| Compound | Symmetry | System | Theory | Remark | Isotropic hyperfine parameter a for ¹¹B [MHz] | A_dip(¹¹B) (A∥ = A_iso + 2A_dip) [MHz] |
|---|---|---|---|---|---|---|
| BN (boron nitride) | F-43m | Ni replacing B, charge -1, spin 1, about Cs symmetry, nucleus: B with 4 N at 1.51 to 1.59 Å, 2.58 Å from the atom with the most spin, mean of 2 alike | r2SCAN on HSE06 geometries | in a test radical the isotropic part was over 25% off the all-electron value | -2.12 | 1.13 |